Al3V3N8 (Pm), +1% biaxial strain in the (100) plane by GGA-PBEsol -> calculated smallest valence-to-conduction band gap at the same k-point 0.662 eV
Zn2ZrTiO6 (R3) by GGA-PBE -> heat of formation -2.5 eV atom⁻¹
Ni7Al2Sn2 (P-6m2) by GGA-PBEsol -> cell volume per atom 13 Å3/atom
TaNi3GeSi3 (Pm), (001) biaxial strain, ε = +1.5% by GGA-PBEsol -> near-Fermi-level density of states (DOS, window half-width ≈ 0.2 eV) 0.437 states/eV per atom, E_strain 3.895 meV per atom, mean in-plane stress (negative in compression) 3.180 GPa
AlBAsSb (R3m) by GGA-PBEsol -> cell volume per atom 20 Å3/atom
rock-salt HfC (Fm-3m), +1% uniaxial strain along [001] by GGA-PBE (remark: without LO-TO splitting) -> highest phonon wavenumber at q = 0 (without LO–TO splitting) 432 1/cm
Cd2ZnTe3 (I-4m2) by PBE+D3(BJ) -> cell volume per atom 33 Å3/atom
MoAg (Cmmm) by GGA-PBE -> maximum first-shell Mo–neighbour separation r_max 3.362 Å
B1 AgCl, -1.5% uniaxial deformation along [001] by DFT-LDA -> E_strain 0.895 meV per atom, longitudinal stress in uniaxial tension (+) or compression (−) -0.996 GPa
CuSn2SbBr8 (P4mm) by rev-vdW-DF2 -> calculated electronic band gap 0.5 eV
MgB2H8 (P42nm), +1% biaxial strain in the (100) plane by r²SCAN -> CBM effective mass 0.61 m₀
LaYSc2O6 (P-6m2), uniaxial [1-100] strain of +3%, laterally clamped by GGA-PBE -> E_strain 8.252 meV per atom, longitudinal stress in uniaxial tension (+) or compression (−) 6.250 GPa